Within DD-r2SCANH with spin-orbit coupling, Na<sub>5</sub>Nb<sub>7</sub>O<sub>24</sub>Sr<sub>4</sub> (R3) is found to have an excess of the least direct gap over the band gap by DD-r2SCANH of 0.04 eV.